{"compound": "MnF2", "space_group": "P-31m", "method": "r2SCAN+U+rVV10", "theoretical band gap [eV]": 3.34, "experimental value": "MnF2 (phase not stated): band gap = 9.9 eV (polymorph uncertain)"}